{"formula": "InGaZnO4 (amorphous, low density, 5.24 g/cm³)", "case": "O atom (of a hydroxyl; neighbours Ga at 1.86 Å (which has 4 O), Ga at 1.93 Å (4 O); H at 0.997 Å; 1.0 Å from the defect) at interstitial H (charge +1; as a hydroxyl; nearest metals Ga at 2.4 Å, Ga at 2.5 Å, Zn at 2.9 Å, Zn at 3.1 Å and Ga at 3.2 Å)", "xc": "r²SCAN", "remark": "such values missed their lab check; a learned potential made the glass", "¹⁷O C_Q [MHz]": 7.56, "EFG tensor asymmetry": 0.42}